DFT results

PBE gives trigonal ordered Ga0.5Al0.5N (11-20) (space group P3m1, no. 156) (7.9 Å film) a computed band gap Eg of 2.04 eV.
HSE06@PBE predicts that MgCd3S4 (space group P21/m) has a computed band gap Eg of 1.50 eV.
LDA predicts that a freestanding sheet of ordered Al0.5Ga0.5Te has an ionization potential of 5.19 eV.
r2SCAN+rVV10 predicts that cubic FeNbSb (110) (space group F-43m, no. 216) (8.4 Å film) (remark: doubtful) has an electron work function of 4.23 eV.
WC predicts that the (010) surface of Cu2InAlO4 (space group C2/m) (7.7 Å film) (remark: doubtful: it includes the strain energy of another functional's geometry) has a surface energy σ of 1.12 J/m².
PBE predicts that rhombohedral Nb2Zr2Sr3O12 (space group R-3m, no. 166) has a computed band gap Eg of 2.22 eV.
PBE predicts that cubic AlN (space group F-43m, no. 216) (remark: doubtful: it includes the strain energy of another functional's geometry) has a ΔHf of -1.32 eV atom⁻¹. In the lab, AlN (hexagonal, P63mc) shows a formation enthalpy of -318 kJ/mol (298.15 K).
PBE gives Ge substituting for Al (site 1 of 2) in Ga3AlSb4 (space group Pm) (1 in 4) a unit-cell parameter a of 10.48 Å, a b lattice parameter of 4.401 Å, a unit-cell parameter c of 10.47 Å, an average distance from the dopant site to its 4 nearest neighbors of 2.750 Å and a lattice volume change on a per-atom basis of 0.618 %.
PET-OMat-S (machine-learned potential) predicts that monoclinic VTiSiGe (space group Cm, no. 8) has a shear sound speed (polycrystalline) of 3.247 km s⁻¹ and an elastic Debye temperature θD of 440.6 K.
PBE predicts that a sheet of SnPtSe4 (space group C2/m) (2 layers) has a conduction band minimum below the vacuum level of 4.73 eV.
HSE06@PBE gives the (110) surface of ZnO (space group F-43m) (11.3 Å film) a conduction band minimum below the vacuum level of 4.69 eV. In experiments on ZnO (P63mc), the electron affinity is 4.35 eV (approximate).
PBE gives the neutral gallium vacancy (site 2 of 3) in rhombohedral ordered Ga1.5Al0.5O3 (space group R3, no. 146) (40-atom cell) a net magnetic moment of the simulation cell (spin only) of 3 μB and a max. atomic spin moment ms of 0.495 μB.
PET-OMat-S (machine-learned potential) gives monoclinic Tl2Ni2Fe2Te3S (space group C2, no. 5) (remark: not the ground state) a shear modulus (VRH average) of 10.12 GPa, a modulus of elasticity (Hill average) of 27.56 GPa, a maximum phonon frequency at Γ (simulation cell) of 332.1 cm-1 and an energy of mixing ΔE_mix (reference states: FeNiTlS2 and FeNiTlTe2, both in space group I-4m2) of 6.014 meV per atom.
PBE+D3(BJ) predicts that trigonal ZrS2 (space group P-3m1, no. 164) (under -4.5% of biaxial strain in the (0001) plane) has a unit-cell parameter a of 3.470 Å and a unit-cell parameter c of 5.781 Å. In the lab, unstrained ZrS2 (CdI2 type, P-3m1) shows a = 3.661 Å.
HSE06@PBE predicts that a freestanding sheet of hexagonal MoSeTe (space group P6_3mc, no. 186) (1 layer) has a computed minimum direct energy gap of 1.739 eV.
LDA gives substitutional iron on the ruthenium site in cubic Ru2NbTi (space group Fm-3m, no. 225) (1 in 16) a net magnetic moment of the simulation cell (spin only) of 2.27 μB and a max. atomic spin moment ms of 1.741 μB.
HSE06@PBE gives rhombohedral ordered Na0.5K0.5Cl (11-20) (space group R-3m, no. 166) (8.5 Å film) a computed minimum direct energy gap of 5.649 eV.
PBEsol gives rhombohedral SnGeSTe (space group R3m, no. 160) (remark: doubtful: it includes the strain energy of another functional's geometry) a ΔHf of -0.25 eV atom⁻¹.
PBEsol gives substitutional zinc on the aluminum site in monoclinic AlMoB (space group C2/c, no. 15) (1 in 10) a unit-cell parameter a of 3.184 Å, a b lattice parameter of 13.99 Å, a unit-cell parameter c of 3.087 Å, a mean dopant–nearest-neighbour distance of 2.316 Å and a lattice volume change on a per-atom basis of -0.217 %.
PBEsol predicts that substitutional hydrogen on the nitrogen site in hexagonal ordered Ta0.5Nb0.5N (space group P-6, no. 174) (1 in 18) has a density of states within about 0.4 eV of the Fermi energy of 0.195 states/eV per atom.
LDA predicts that the neutral lanthanum vacancy in rhombohedral ScLaH4 (space group R-3m, no. 166) (24-atom cell, from the pure elements) (remark: doubtful: it includes the strain energy of another functional's geometry) has a formation enthalpy of 3.46 eV.
PET-OMat-S+D3(BJ) (machine-learned potential) predicts that ilmenite SnCdO3 (11-20) (5.5 Å film) has a surface energy σ of 1.23 J/m².
PBEsol predicts that rhombohedral Ag (11-20) (space group R-3m, no. 166) (7.1 Å film) has an electron work function of 4.31 eV. In the lab, Ag (fcc, Fm-3m) shows a work function of 4.31 eV (thermal work function).
PET-MAD-S 1.6 (machine-learned potential) predicts that tetragonal WGeSi (space group I4mm, no. 107) (remark: without LO-TO splitting) has a maximum zone-center phonon frequency (no LO-TO splitting) of 361 cm-1.
PBE predicts that orthorhombic NiPtCo (100) (space group Imm2, no. 44) (4.0 Å film) has a mean distance to the closest neighbouring atom of 2.439 Å, a slab thickness between the outermost nuclei of 2.641 Å and a separation of the closest pair of atoms of 2.268 Å.
PBE predicts that the neutral lead vacancy in cubic ordered Sr0.25Ca0.75Pb3 (space group Im-3m, no. 229) (32-atom cell, from the pure elements) (remark: doubtful) has a formation enthalpy of 0.84 eV.
HSE06@PBE predicts that cubic Mg3P2 (111) (space group Pn-3m, no. 224) (10.4 Å film) has a conduction band minimum below the vacuum level of 2.57 eV.
PBEsol gives β-HgS (110) (12.5 Å film) an ionization potential of 5.55 eV. Experiment gives HgS (phase not stated) an ionisation energy of 5.9 eV (photoelectric threshold).
PBEsol gives rhombohedral SnGeSSe (space group R3m, no. 160) a min. optical phonon freq. at Γ (imag. as negative) of 61.76 cm-1.
PBE gives substitutional oxygen on the nitrogen site (site 2 of 4) in trigonal Sn3N4 (space group P31c, no. 159) (1 in 16) a unit-cell parameter a of 9.241 Å, a unit-cell parameter c of 6.682 Å, an average distance from the dopant site to its 3 nearest neighbors of 2.129 Å and a lattice volume change on a per-atom basis of 1.347 %.
PBE+D3(BJ) predicts that hexagonal SnMo2TaSe8 (space group P-6m2, no. 187) has a mean atomic volume of 21.3 A^3/atom.
EAM (force field) gives the (100) surface of W2Mo3 (space group C2/m) (12.8 Å film) a surface energy σ of 2.54 J/m².